DFT results

1. CaNi$_5$Si$_2$ (Immm, no. 71): phonons alone in r²SCAN, at 300 K r2SCAN electron mean free path at 300 K, including any spin-orbit correction 8.3 nm, ρ$_{ph}$(300 K) 18.98 μΩ·cm
2. MgZn4Se5 (P3m1): strained cells' levels (r²SCAN, without spin-orbit coupling) conduction-band deformation potential 5.5 eV
3. wurtzite cadmium sulphide: r²SCAN+rVV10 lattice thermal conductivity κ$_a$ at 300 K from r2SCAN BTE calculations 10.42 W/(m K), κ$_L$ along b at 300 K (r2SCAN, phonon BTE) 10.42 W/(m K), κ$_L$ along c at 300 K (r2SCAN-BTE) 11.28 W/(m K), thermal-conductivity-weighted median phonon mean free path at 300 K from r2SCAN BTE calculations 89.6 nm, mean κ$_{lat}$ at 300 K with no phonon–isotope scattering (r2SCAN phonon BTE) 11.14 W/(m K), four-phonon (4ph) share of scattering among the phonons responsible for heat transport at 300 K from the Peierls–Boltzmann equation in r2SCAN 38.4 % [measured: thermal conductivity 14 W/(m K) (greenockite, in the basal plane), thermal conductivity 20 W/(m K) (along c, 300 K)]
4. Ba$_5$NbN$_5$ (Pbcm, no. 57): DFT-r2SCAN magnetic moment per atom 0.0 μB/atom